According to DFT-PBEsol, D022 VAl3 (-0.5% biaxial strain parallel to (110)) has a calculated band gap of 0.00 eV. According to DFT-PBEsol, Ga3B2Bi5 in I-4m2, no. 119 has a ΔEf of 0.46 eV per atom. At the MACE-MPA-0 (machine-learned potential) level, SrLa2AlC in P4/mmm shows a K0 of 50 GPa. According to r2SCAN+rVV10+SOC, Hf3Sn2SSe9 in P3m1 has a cell volume per atom of 25.4 Å³ per atom. According to EAM (force field), TaPd in P4/nmm, no. 129 (-1.6% [100] uniaxial strain) has a cell volume per atom of 17.1 Å³ per atom. At the revTPSS level, Cs2KInBr3Cl in Pm, no. 6 (remark: doubtful: it includes the strain energy of another functional's geometry) shows a mixing energy relative to Cs2KInBr4 and Cs2KInCl4 in the P2/m structure of 1.010 meV/atom. At the DFT-PBEsol level, MgCd4SeTe4 in R3m, no. 160 shows a reciprocal of the direction-averaged inverse hole effective mass of 0.192 mₑ. According to LC-ωPBE, Eu2FeH6 in Fm-3m, no. 225 (+0.5% biaxial strain parallel to (001)) has a magnetization M of 1.56 μB per atom.